DFT results

At the DFT-HSE06 level, Cd2Ga8P8SeS [Pm] shows an energy relative to the composition-weighted average of CdGa$_4$P$_4$S and CdGa$_4$P$_4$Se in their R3m forms of 0.315 meV atom⁻¹.